When YSi₅ [R3̄m] is calculated with r2SCAN, the formation energy is -0.26 eV/atom.
When SrReO₃ [Pnma] is calculated with r2SCAN, the formation energy is -2.31 eV/atom.
We ran r2SCAN on Li₂B₃ON₃ [Pm] and found that its formation energy is -1.50 eV/atom.
We ran r2SCAN+rVV10 on CoGeS₄ [P1] and found that its formation energy is -0.32 eV/atom.